Simulation summary

At the DFT-r2SCAN level, beryllium selenide in #216 (tensile axis ∥ [100], all other σ_ij = 0) (remark: past the first instability in r2SCAN) shows a minimum eigenvalue of the acoustic tensor at 30% tensile strain of 1.7 GPa, a minimum eigenvalue of the acoustic tensor at 32.5% tensile strain of -13.9 GPa, a minimum eigenvalue of the acoustic tensor at 35% tensile strain of -12.0 GPa, a minimum eigenvalue of the acoustic tensor at 37.5% tensile strain of -18.9 GPa and a minimum eigenvalue of the acoustic tensor at 42.5% tensile strain of -32.3 GPa.